Computed values

Pd4BiP in Cm; HSE; density of states N(E) averaged over approximately EF ± 0.4 eV: 0.271 states/eV per atom
MgCoAs in Pnma, In_{Mg}, 1 of 8 replaced; HSE; density of states N(E) averaged over approximately EF ± 0.4 eV: 0.175 states/eV per atom; DOS spin polarization near EF: 27.18 %; total magnetic moment per cell: 12.17 μ_B; largest local spin magnetic moment μ_spin: 1.646 μ_B
Sc6As2P3S in P-1, Y_{Sc} (next to 1 As, 3 P and 2 S), 1 of 18 replaced; GGA-PBEsol; density of states N(E) averaged over approximately EF ± 0.4 eV: 0.209 states/eV per atom
ZrNi6Si4 in P-6m2; HSE (remark: doubtful: the average over energy may be far from the value at the Fermi level itself, and can even change the other way); density of states N(E) averaged over approximately EF ± 0.4 eV: 0.350 states/eV per atom
SrIrZn2 in P63/mmc, Li_{Zn}, 1 of 16 replaced; HSE (remark: doubtful: this method may have relaxed the cell to another structure than the given one); density of states N(E) averaged over approximately EF ± 0.4 eV: 0.412 states/eV per atom
Pd2Ge in P31m, Bi_{Ge} (site 1 of 2), 1 of 9 replaced; HSE; density of states N(E) averaged over approximately EF ± 0.4 eV: 0.166 states/eV per atom
Fe4CoPtNi2 in Pmm2; vdW-DF; density of states N(E) averaged over approximately EF ± 0.4 eV: 0.905 states/eV per atom; DOS spin polarization near EF: -52.43 %; largest local spin magnetic moment μ_spin: 2.775 μ_B
LaRh2P2 in P4/nmm, neutral Rh vacancy (5-fold site), 40-atom cell; GGA-PBEsol (remark: doubtful: it relaxed to a cell whose proportions differ from the given one's by over 8%); density of states N(E) averaged over approximately EF ± 0.4 eV: 0.541 states/eV per atom